{"formula": "oxygen on Mo(110), after 20 L of O2 at 250 K", "xc": "kinetic Monte Carlo on the mean of r2SCAN and BEEF-vdW", "surface coverage of O atoms [ML]": 0.89}
{"formula": "O on W(110) exposed to 100 L O2 at 350 K", "xc": "kinetic Monte Carlo on r2SCAN (VASP, hop ceiling: 10)", "surface coverage of O atoms [ML]": 0.73}
{"formula": "oxygen on Ru_ML/Pt(111) exposed to 24 L O2 at 350 K", "xc": "kinetic Monte Carlo on the mean of r2SCAN and BEEF-vdW", "surface coverage of O atoms [ML]": 0.71}
{"formula": "O on Ru(0001) exposed to 300 L O2 at 600 K", "xc": "kinetic Monte Carlo on PET-MAD (a learned potential)", "surface coverage of O atoms [ML]": 0.85}
{"formula": "O on Zr(0001) exposed to 1000 L O2 at 300 K", "xc": "kinetic Monte Carlo on PET-MAD (a learned potential)", "surface coverage of O atoms [ML]": 0.91}
{"formula": "O on Rh(111) exposed to 1.5 L O2 at 200 K", "xc": "kinetic Monte Carlo on PET-MAD (a learned potential)", "surface coverage of O atoms [ML]": 0.43}
{"formula": "oxygen on Pt_ML/Ir(111) exposed to 1000 L O2 at 400 K", "xc": "kinetic Monte Carlo on BEEF-vdW (Quantum ESPRESSO)", "surface coverage of O atoms [ML]": 0.00}
{"formula": "oxygen adlayer formed by 300 langmuirs of O2 at 600 K on Pt(111) strained by +2%", "xc": "kinetic Monte Carlo on BEEF-vdW (VASP)", "surface coverage of O atoms [ML]": 0.14}
{"formula": "oxygen on Ag(111), after 3 L of O2 at 350 K", "xc": "kinetic Monte Carlo on PET-MAD (a learned potential)", "surface coverage of O atoms [ML]": 0.16}